Calculated properties

Crystal & Symmetry & Functional & Remark & Mean electron mass [electron masses] \\
\hline
SrB$_2$ZrS$_3$O$_3$ & P1, No. 1 & r²SCAN+rVV10 & - & 1.92 \\
KCoSe$_2$ & R3m, No. 160 & PBEsol & - & 0.36 \\
ordered Mg$_{0.25}$Cd$_{0.75}$S$_{0.75}$Se$_{0.25}$ & Cm, No. 8 & PBEsol & - & 0.14 \\
NaSbO2 & C2/c & r2SCAN & - & 0.41 \\
ordered In$_{0.25}$Al$_{0.5}$Ga$_{0.25}$As$_{0.25}$Sb$_{0.75}$ & Pm, No. 6 & r²SCAN+D3(BJ) & - & 0.15 \\
KNaLiVSe$_4$ & I$\bar{4}$, No. 82 & r²SCAN+D3(BJ) & - & 1.28 \\
MgTiRhAl & F$\bar{4}$3m, No. 216 & MS1 & - & 1.30 \\
ZnTa2O6 & Imm2 & AM05 & doubtful & 0.73 \\